DFT results

the aqueous cleavage of the Ta-O bond of TaO(OH)2-OTaO(OH)2 (a cluster model of Ta2O5) by HF with H3O⁺ (3 further explicit waters, etchant at 1 mol/L, its parts already together, a path on which the metal first binds the new group) was studied in PBE0-D3(BJ)/SMD//B3LYP-D4 (remark: this method missed its lab check; includes the metal's uptake of water; the metal may hold too few waters; forms with a further bridge, which can be much lower, were left out), where its relative Gibbs energy of the pre-reactive complex (25 °C, separated reactants as zero) equals -85.5 kJ/mol. The reaction B-C + CH3OH → B-OCH3 + H-C of one molecule with one B-C bond in amorphous SiBCN with 8% H (modelled as Si28B24N54C8H10) (at one 1.65 Å bond picked for a low transition state, with the attacked B bonded to 2 N and 1 C, and the leaving C to 3 B and 1 Si at angles of 103°, 113° and 117° to the bond) was studied in r2SCAN on r2SCAN+rVV10 geometries (remark: the same calculation in r2SCAN+rVV10 missed its lab check on reaction energies; the glass is a bond-switching model; this glass's gap and easiest reactions may be those of defects), where its energy of reaction from the separated gas molecule and glass, negative when energetically favored equals -0.78 eV. the reaction SiH3N(CH3)2* → N(CH3)2* + SiH3* on Si-terminated C54-TiSi2(111) precovered with 10.3 Cl per nm² (1.36 nm² cell) was studied in rev-vdW-DF2 (remark: this method missed its lab check on clean surfaces' barriers; the surface itself rearranges; the layer rearranges into a lower form than its reference; it may split as it lands; the layer has a lower arrangement that the search missed; the barrier may be too high, as the path starts above the reactants' lowest state; counts from the reactant's rearranged layer; the top may be too high, as its layer is in a higher form than the reactant's; may include a further rebuilding of the surface; DFT didn't follow the whole path), where its activation barrier relative to the adsorbed reactant equals 2.72 eV. The Pt(i) defect in alpha-beryllium oxide was studied in HSE06 hybrid DFT (remark: a further charge may be stable; a lower state may be missing; this method missed its lab check), where its max. stable charge state q equals 4 e and its minimum stable charge q_min equals -4 e. In on Al's site near the interface of Al2O3 on As-terminated In0.5Ga0.5As(001) (0.4 Å into the amorphous Al2O3 from interface 1, the upper As-terminated (001) face of In0.5Ga0.5As against Al2O3, at a site bonded to 4 O, Fermi level at the VBM of In0.5Ga0.5As, against tetragonal In and fcc Al) was studied in HISS (remark: one site in one model; includes a wider rearrangement of the stack; not converged with the cell's size; a hybrid's energy for a metal is a doubtful reference; not checked against measurements), where its formation energy (q = -1) equals 4.72 eV and its formation energy (q = -2) equals 4.95 eV. gas-phase H2S activation by RhCl(CO)2 through oxidative addition to yield RhH(SH)Cl(CO)2 was studied in ωB97X-D3(BJ), where its reaction entropy change ΔS at 298 K and a pressure of 1 bar equals -153.4 J/(mol K) and its ZPE correction to ΔH_rxn equals 7.9 kJ/mol. A Zn atom (bonded to 4 O; 3.82 Å from the defect) at an O vacancy (charge +2; the missing O was bonded to 1 In and 2 Ga; nearest metals Ga at 1.8 Å, In at 2.4 Å, Ga at 2.7 Å, Ga at 3.2 Å and In at 3.6 Å) in In-Ga-Zn oxide (amorphous, 1:1:2 metal atomic ratio) was studied in LAK on r2SCAN geometries (remark: such values missed their lab check; a learned potential made the glass), where its QCC C_Q for Zn-67 equals 19.2 MHz. Within RPBE//rev-vdW-DF2, the splitting of adsorbed Si3H8 into adsorbed SiH3SiH2SiH2 and one hydrogen adatom on the silicon-terminated (210) face of HfSi (axis lengths b < c < a) (remark: not checked against measurements; an adsorbate has partly split) is found to have a reaction energy at infinite separation of the adsorbed species of -0.27 eV.